Calculations on Si2(CN2)N2 (space group Aea2, orthorhombic) with r2SCAN yield a net magnetization of 0.00 μ_B/atom.
Calculations on Mg2PtSi2 (space group C2/m, monoclinic) with r2SCAN yield a volume per atom of 17.1 A^3/atom.
Calculations on CsFeCl4 (space group Pnma, orthorhombic) with r2SCAN+U+rVV10 yield a bulk modulus K of 13 GPa.
Calculations on SrSn3S4 (space group P21/m) (no spin) with HSE06+D3 yield a calculated electronic band gap of 1.07 eV.
With the study of adsorption in HSE06+D4 (starting from r2SCAN's structures), we obtain for a La3BeAlS7(10-10) slab (space group P63, hexagonal) a CO adsorption energy (HSE06+D4) of -0.63 eV.
With r2SCAN, we obtain for a Pd6CuSn2(301) slab (space group P42/mnm, tetragonal) a specific surface energy of 1.27 J/m².
Calculations on a substitutional Mn impurity at the Ga site (MnGa) in CuBe2GaS4 (space group I-42m, tetragonal) with the study of a defect (r2SCAN, against HSE06's band edges) yield an E_f(defect) at E_F = (E_V + E_C)/2 for the most favorable chemical potentials of -0.30 eV.
With r2SCAN, we obtain for the (10-14) surface of Hf2CN (space group R-3m) (remark: on (10−14), next to C and Hf) a kinetic barrier to dissociative adsorption of N2 gas with the r2SCAN meta-GGA of 1.80 eV and a final-state energy for N2 dissociation onto adjacent sites (r2SCAN) of 0.07 eV.
With r2SCAN, we obtain for a CdGa2SnN4(110) slab (space group I-42m, tetragonal) a specific surface energy of 1.66 J/m².
With r2SCAN, we obtain for PbLaCuS3 (space group Pnma, orthorhombic) a volume per atom of 22.3 A^3/atom.
With PBE0, we obtain for pyrochlore Sc2Ge2O7 a formation energy of -2.65 eV per atom.
With r2SCAN+U, we obtain for NaFe(TeO3)2 (space group Pbca, orthorhombic) a net magnetization of 0.00 μ_B/atom.
Calculations on Mg15RuSi16O48 (space group Cm, monoclinic) with r2SCAN yield a volume per atom of 8.2 A^3/atom.
Calculations on a Ba5In4Bi5(102) slab (space group P4nc, tetragonal) with r2SCAN+rVV10 yield a specific surface energy of 0.60 J/m².
Calculations on Zr2In3 (space group P4/m, tetragonal) with r2SCAN+rVV10 yield a D_calc of 8.00 g/cc, a formation energy with respect to competing phases of -6 meV per atom, a cohesion energy of 4.42 eV per atom and a N(E_F) of 0.51 per eV per atom.
Calculations on Cs16Ag8BiSc7Br48 (space group Fm-3m, cubic) with HSEsol yield a volume per atom of 32.7 A^3/atom.